Ba₂CeCu₂S₅ in C2/m, no. 12 was studied in DFT (r2SCAN), where its electron density-of-states effective mass equals 22 m_e, its conduction band effective density of states N$_c$ at 300 K equals 2.5e+21 cm⁻³, its CB1–CB2 separation equals 0.00 eV, its hole eff. mass equals 1.6 m_e, its hole DOS mass m$_{dh}$ equals 2.6 m_e and its N$_v$ at 300 K equals 1e+20 cm⁻³. LaUBe$_{26}$ in F432 was studied in DFT (r2SCAN), where its V/N equals 10 Å3/atom. MnTa$_4$S$_8$ in P6$_3$/mmc was studied in DFT (r2SCAN) (remark: metallic, and in good metals electrons carry most of the heat), where its Pugh's ratio B/G equals 1.39, its longitudinal speed of sound equals 4.45 km s⁻¹, its shear sound velocity equals 2.70 km s⁻¹, its Debye velocity equals 2.98 km s⁻¹, its characteristic Debye temperature Θ equals 334 K and its lower limit of lattice thermal conductivity equals 0.78 W m⁻¹ K⁻¹. TlBa$_2$YO$_5$ in Cmc2$_1$ was studied in DFT (r2SCAN), where its average volume of thallium atoms by Bader partitioning equals 17.9 Å³, its average volume of barium atoms by Bader partitioning equals 23.0 Å³, its average volume of yttrium atoms by Bader partitioning equals 12.8 Å³ and its average volume of oxygen atoms by Bader partitioning equals 15.2 Å³.